Calculated properties

rev-vdW-DF2 gives the reaction HCOOH* → HCOO* + H* on Mo(110) precovered with 7.1 F per nm² (1.12 nm² cell) (remark: this method missed its lab check on clean surfaces' barriers; the layer rearranges into a higher form than its reference, and a lower one may exist; further bonds break past the saddle) an activation barrier from the adsorbed reactant of 0.72 eV, a reverse activation barrier from the separately adsorbed products of 1.54 eV and an energy of the transition state less that on the clean surface, both relative to the gas of 0.45 eV. RPBE//rev-vdW-DF2 gives SiH$_{2}$OC(CH$_{3}$)(CHC(CH$_{3}$)(O))(a) → SiHOC(CH$_{3}$)(CHC(CH$_{3}$)(O))(a) + H(a) on ruthenium(0001) (remark: the top lies below the separated reactants or products) an activation barrier from the adsorbed reactant of -0.02 eV.